Simulation summary

r²SCAN gives Sc2GeO5 [No. 15] a magnetic moment per atom of 0.00 Bohr magnetons per atom. r²SCAN predicts that Tm3Au3Sb4 [No. 220] (remark: 4f moments left out) has a magnetic moment per atom of 0.00 Bohr magnetons per atom.